Computed values

PBE gives ordered InSb0.5P0.5 (space group #115) a mixing energy relative to InSb and InP in the F-43m structure of 51.02 meV/atom.